| Formula | Symmetry | Case | expt. | Theory | Remark | Magnetization M [Bohr magnetons per atom] |
|---|---|---|---|---|---|---|
| NiO (nickel oxide) | - | 2D sheet | - | DFT-LDA | - | 0.49 |
| MnNi6In | P4/mmm | - | - | GGA-PBEsol | - | 0.62 |
| Sr2SnIrO6 (strontium tin iridium oxide) | C2/m, #12 | - | - | HSE06 hybrid DFT | - | 0.10 |
| Mn2MoS2Se4 | P3m1, #156 | - | - | PBEsol+SOC | - | 0.49 |
| NpCl3 (neptunium chloride) | P63/m, #176 | - | - | MS0 | - | 1.00 |
| VPtAl intermetallic | P63/mmc, #194 | - | - | DFT-LDA | - | 0.00 |
| C4H12Br4FeAs | F-43m, #216 | +4.5% shear strain between [001] and [110] | - | HSE06+D3 | - | 0.23 |
| β-Co | - | -1% uniaxial strain along [001] | unstrained Co (fcc, Fm-3m): saturation moment per atom = 1.753 μB (0 K) | WC | - | 1.63 |
| MgScTi4Co6 intermetallic | I4/mmm, #139 | at 5 GPa | - | r2SCAN meta-GGA | - | 0.26 |
| CaMnPH | P63mc | - | - | GGA-PBEsol | not the ground state | 0.89 |
| MnI2 (manganese iodide) | C2/m, #12 | on the lattice of MnAt2 | - | TPSSh | - | 0.00 |
| SnReS4 | C2/m | at 2 GPa | - | HSE06 hybrid DFT | - | 0.28 |